Simulation summary

reaction Rh(acac)2* + H* → Rh(acac)* + Hacac* on Al/Rh-terminated RhAl(110), Hacac: acetylacetone (enol), acac: acetylacetonate | RPBE//rev-vdW-DF2 (remark: this method puts whole depositions too far uphill) | energy of reaction with all species adsorbed separately -0.04 eV
reaction CH$_2$NC* + O* → CHNC* + OH* on the Ni(111) surface | RPBE//rev-vdW-DF2 (remark: not checked against measurements) | energy of reaction with all species adsorbed separately 0.80 eV
a-Si$_3$N$_4$ slab terminated by NH$_2$ (4.3 nm⁻²) and NH (4.3 nm⁻²), reaction Ru(tmm)(CO)3 → Ru(tmm)(CO)2* + CO (Ru(tmm)(CO)3 = tricarbonyl(trimethylenemethane)ruthenium) at a full inhibitor layer of butanal (bound by butanal → C4H8O*; 0.9 per nm²), A = 1.16 nm² per cell | r2SCAN+rVV10 (remark: not checked against measurements; its edge-sharing tetrahedra may be unusually reactive; one patch of a glass that a learned potential made; the slab has a lower form) | ΔE$_{rxn}$ (separated reactants → adsorbed products) 0.01 eV | energy of the separated products relative to the separated reactants 0.38 eV
amorphous SiO$_2$ surface bearing 4.1 OH groups per nm², reaction O-H* + HfCp(NMe2)3 → O-Hf(C5H5)(NMe2)2* + HNMe2 (HfCp(NMe2)3 = (cyclopentadienyl)tris(dimethylamido)hafnium) at a full inhibitor layer of 1,2,4-triazole (bound by triazole + OH* → C2H2N3* + H2O; 3.4 per nm²), A = 1.45 nm² per cell | rev-vdW-DF2//r2SCAN+rVV10 (remark: not checked against measurements; one patch of a glass that a learned potential made; the slab has a lower form) | energy of the separated products relative to the separated reactants 0.06 eV
clean ruthenium (0001) surface, reaction Hf(NO3)4 → Hf(NO3)4* (between the inhibitors) at a full inhibitor layer of acetylacetone (enol) (bound by Hacac → C5H7O2* + ½ H2; 2.5 per nm²), A = 1.57 nm² per cell | rev-vdW-DF2//r2SCAN+rVV10 (remark: not checked against measurements; other bonds change too; the inhibitors move aside, over an unknown barrier) | ΔE$_{rxn}$ (separated reactants → adsorbed products) -3.27 eV
reaction cod* + O* → cyclo[CH2CH2CHCHCH2CHCHCH]* + OH* on Rh(211), cod: 1,5-cyclooctadiene | optB88-vdW//rev-vdW-DF2 (remark: not checked against measurements) | energy of reaction with all species adsorbed separately -0.48 eV
clean copper (111) surface, reaction HCOOH → CHO2* + H* (by C-H scission), A = 0.88 nm² per cell | rev-vdW-DF2//r2SCAN+rVV10 (remark: not checked against measurements) | ΔE$_{rxn}$ (separated reactants → adsorbed products) 0.03 eV
Langmuir–Hinshelwood step Al(CH$_3$)$_3$* + MoO$_2$Br$_2$* → Al(CH$_3$)$_3$Br* + MoO$_2$Br* on Mo(110) | rev-vdW-DF2 (remark: this method puts whole depositions too far uphill; an adsorbate has partly split; a pose with a barely broken bond is lower) | energy of reaction with all species adsorbed separately 1.04 eV
fluorine transfer from adsorbed Al(CH$_3$CH(CH$_2$)CH$_3$)F to the Al-terminated RuAl(100) surface leaving adsorbed Al(CH$_3$CH(CH$_2$)CH$_3$) | RPBE//rev-vdW-DF2 (remark: this method puts whole depositions too far uphill) | energy of reaction with all species adsorbed separately 0.57 eV
reaction IrCp(CO)2* → IrCp(CO)* + CO* on Ir(111) | r2SCAN+rVV10//rev-vdW-DF2 (remark: this method puts whole depositions too far uphill) | energy of reaction with all species adsorbed separately -0.42 eV
amorphous HfO2 with 6.7 OH per nm², reaction O-H* + MoO2Cl2 → O-MoO2Cl* + HCl at a full inhibitor layer of butanethiol (bound by BuSH + OH* → C4H9S* + H2O; 3.3 per nm²), 1.19 nm² cell | rev-vdW-DF2//r2SCAN+rVV10 (remark: not checked against measurements; one patch of a glass that a learned potential made) | ΔE$_{rxn}$ (separated reactants → adsorbed products) -0.38 eV | energy of the separated products relative to the separated reactants -0.13 eV
CHCHCCHCHC* dissociation into CCHCHCCHC* and H* on the Si-terminated C49-TiSi$_2$(021) surface (a < c < b) | RPBE//rev-vdW-DF2 (remark: not checked against measurements; the surface itself rearranges) | energy of reaction with all species adsorbed separately 0.35 eV
clean TiN(100) surface, reaction Si(nBu)(OH)3 → C4H11O3Si* + H* (by O-H scission, with the H going to the surface's N; Si(nBu)(OH)3 = butyltrihydroxysilane), A = 1.16 nm² per cell | optB88-vdW//r2SCAN+rVV10 (remark: not checked against measurements) | ΔE$_{rxn}$ (separated reactants → adsorbed products) -1.92 eV
the reaction CNH2* → CNH* + H* on Si-terminated TiSi(210) (axes b < c < a) | r2SCAN+rVV10//rev-vdW-DF2 (remark: not checked against measurements) | energy of reaction with all species adsorbed separately 0.37 eV
TaF* → Ta* + F* on Al-terminated Al$_3$Ta(110) | RPBE//rev-vdW-DF2 (remark: this method puts whole depositions too far uphill) | energy of reaction with all species adsorbed separately 0.83 eV
hydroxylated m-ZrO$_2$(-111) surface (4.5 bridging OH/nm²), reaction O-H* + Zr(NMe2)4 → O-Zr(NMe2)3* + HNMe2 (Zr(NMe2)4 = tetrakis(dimethylamido)zirconium) at a full inhibitor layer of (dimethylamino)trimethylsilane (bound by SiMe3(NMe2) + H* → SiC3H9* + C2H7N; 3.0 per nm²), less one molecule per cell,, A = 1.33 nm² per cell | HSE06-D3(BJ)//r2SCAN+rVV10 (remark: not checked against measurements) | ΔE$_{rxn}$ (separated reactants → adsorbed products) -2.03 eV | energy of the separated products relative to the separated reactants -1.34 eV